DFT results

Calculations on As2O5 in P21/c with r2SCAN+rVV10 yield a density of 4.86 g/cm³ and a cohesive energy of 4.12 eV/atom. In experiments on As2O5 (P212121), the cohesive energy is 4.0329 eV per atom (0 K). In experiments on As2O5 (phase not stated), the density is 4.32 g/cm³ (described as amorphous powder).
With r2SCAN meta-GGA, we obtain for Gd3TiO6 in Ia-3 a density of 7.08 g/cm³, an energy above competing phases of 96 meV/atom and a cohesive energy of 6.89 eV/atom.
Calculations on BiB7O12 in P1 with r2SCAN meta-GGA yield a density of 3.40 g/cm³, an energy above competing phases of 46 meV/atom and a cohesive energy of 6.37 eV/atom.
With r2SCAN+rVV10, we obtain for MgCdSn2As4 in I-4 a density of 5.06 g/cm³, an energy above competing phases of 0 meV/atom and a cohesive energy of 3.08 eV/atom.
Calculations on NdTa26C27 in Fm-3m with r2SCAN meta-GGA yield a density of 14.06 g/cm³, an energy above competing phases of 38 meV/atom and a states at Fermi level of 0.29 per eV per atom.
Calculations on Cs3TlLa4Ta4WO21 in Pm with DFT (PBEsol) yield a density of 6.53 g/cm³ and an energy above competing phases of 73 meV/atom.
Calculations on Sr6Mn2TiGe3O18 in Pmmm with r2SCAN meta-GGA yield a density of 5.91 g/cm³ and a cohesive energy of 5.49 eV/atom.
With r2SCAN meta-GGA, we obtain for FeCo3 in Pm-3m a density of 8.73 g/cm³, an energy above competing phases of 97 meV/atom, a cohesive energy of 4.72 eV/atom and a states at Fermi level of 0.54 per eV per atom.
With r2SCAN meta-GGA, we obtain for MgZn2O3 in Immm a density of 5.87 g/cm³, an energy above competing phases of 65 meV/atom and a cohesive energy of 4.21 eV/atom.
Calculations on NiPt in P-3m1 with r2SCAN meta-GGA yield a density of 15.77 g/cm³, a cohesive energy of 5.28 eV/atom and a states at Fermi level of 0.588 per eV per atom.
With r2SCAN meta-GGA, we obtain for Zr2TiSi2 in P4/mbm a density of 5.35 g/cm³, an energy above competing phases of 21 meV/atom, a cohesive energy of 5.98 eV/atom and a states at Fermi level of 0.39 per eV per atom.
Calculations on TaFeSi2 in Pbam with r2SCAN meta-GGA yield a density of 9.40 g/cm³, an energy above competing phases of 28 meV/atom, a cohesive energy of 5.92 eV/atom and a states at Fermi level of 0.47 per eV per atom.
With r2SCAN+rVV10, we obtain for Cu2InAlSe3S in P1 a density of 5.10 g/cm³, an energy above competing phases of 24 meV/atom and a cohesive energy of 3.89 eV/atom.
Calculations on Nb2PSe2 in P21/m with r2SCAN meta-GGA yield a density of 6.24 g/cm³, an energy above competing phases of 116 meV/atom, a cohesive energy of 5.19 eV/atom and a states at Fermi level of 0.39 per eV per atom.
With r2SCAN meta-GGA, we obtain for molybdenum monoboride (MoB) in Pnma a density of 8.59 g/cm³, an energy above competing phases of 27 meV/atom, a cohesive energy of 6.39 eV/atom and a states at Fermi level of 0.46 per eV per atom. In experiments on MoB (α, I41/amd), the density is 8.65 g/cm³.
With r2SCAN meta-GGA, we obtain for hexagonal La2O2S in P-3m1 a density of 5.72 g/cm³, an energy above competing phases of -121 meV/atom and a cohesive energy of 6.76 eV/atom. In the lab, it shows a density of 5730 kg/m³.
Calculations on Ba2Cu2ThS5 in C2/m with r2SCAN meta-GGA yield a density of 5.49 g/cm³, an energy above competing phases of -48 meV/atom and a cohesive energy of 5.07 eV/atom.
With r2SCAN meta-GGA, we obtain for CaHfN2 in I41/amd a density of 7.97 g/cm³ and a cohesive energy of 6.24 eV/atom.
With r2SCAN+U, we obtain for Ra2TaMoO6 in Fm-3m a density of 9.50 g/cm³ and an energy above competing phases of -76 meV/atom.
With r2SCAN meta-GGA, we obtain for Mg2Pt2SnO6(OH)4 in R-3 a density of 4.45 g/cm³, an energy above competing phases of 99 meV/atom and a cohesive energy of 4.35 eV/atom.
Calculations on Zr3Co in Pnma with BEEF-vdW yield a density of 6.83 g/cm³, an energy above competing phases of 26 meV/atom and a states at Fermi level of 1.51 per eV per atom. When Zr3Co (PuBr3 (BRe3) type, Cmcm) is measured, the density is 7.07 g/cm³.
Calculations on Na3ReO5 in P3121 with r2SCAN meta-GGA yield a density of 4.71 g/cm³, an energy above competing phases of -9 meV/atom and a cohesive energy of 4.72 eV/atom.
Calculations on Ag7(SeO3)4 in P1 with r2SCAN meta-GGA yield a density of 6.12 g/cm³, an energy above competing phases of 23 meV/atom, a cohesive energy of 3.34 eV/atom and a states at Fermi level of 0.26 per eV per atom.
With r2SCAN meta-GGA, we obtain for Ti7WRu6 in R-3 a density of 9.15 g/cm³, an energy above competing phases of 30 meV/atom, a cohesive energy of 6.31 eV/atom and a states at Fermi level of 0.40 per eV per atom.